First-principles data

clean Mo(110) vs. SiOCH modelled as methylated a-SiO2 with 2.8 Si-CH3/nm² and 1.4 OH/nm², initial uptake of MoCl5 after the inhibitor pyridine (100 Pa; a full layer wherever it stays), precursor pressure of 10 Pa by transition-state theory on r2SCAN+rVV10 (no better than guessing on published processes) (remark: this method missed its lab check on sticking probabilities; first steps on ideal surfaces, not a film's selectivity; one patch of a glass that a learned potential made; the slab may have a lower form; this approach missed its lab check on selectivity; uptake on Mo(110) may be too high) => log10 of the Mo(110)/SiOCH uptake rate ratio at 250 °C 3.3, log10 of the Mo(110)/SiOCH uptake rate ratio at 400 °C 3.7